Calculated properties

crystal & symmetry & system & experimental value & functional & result \\
\hline
IrCuGa2 & #225 & - & - & r2SCAN meta-GGA & ρ 12.01 g/cc; decomposition energy ΔE_d (compound minus competing phases) 166 meV atom⁻¹; E_coh 4.39 eV per atom; DOS at E_F 0.37 per eV per atom \\
Ca2CdSe3 & #15 & - & - & r2SCAN+rVV10 & ρ 4.80 g/cc; decomposition energy ΔE_d (compound minus competing phases) 44 meV atom⁻¹; E_coh 4.07 eV per atom \\
AuSi & #62 & - & - & r2SCAN meta-GGA & shear modulus μ 15 GPa; Young's modulus 43 GPa \\
Ca3Pd2 & R-3 & - & - & DFT (PBEsol) & E_form -0.59 eV per atom \\
UIrAl & #189 & (11-21) face & - & r2SCAN meta-GGA & E_ads(O) from r2SCAN -2.822 eV; OOH adsorption energy (r2SCAN) 1.99 eV; difference in adsorption energy (O minus OOH) at the r2SCAN level -4.81 eV \\
cubic Na2MoO4 & - & - & optical gap = 4.57 eV (absorption edge from [F(R)hv]^2 plot, UV-Vis diffuse reflectance) & HSE06 hybrid DFT & computed band-gap energy 5.97 eV \\
Ta2BeSi & #11 & - & - & r2SCAN meta-GGA & ρ 11.90 g/cc; decomposition energy ΔE_d (compound minus competing phases) -62 meV atom⁻¹; E_coh 6.70 eV per atom; DOS at E_F 0.20 per eV per atom \\
RbAg3Al2 & #63 & interstitial F atom (F(i)) & - & r2SCAN meta-GGA & binding energy E_b of one inserted F atom 3.96 eV; relaxation volume Ω_rel of an interstitial fluorine atom 10.7 Å³; net spin moment change of the simulation cell after inserting one fluorine atom 0.00 μ_B \\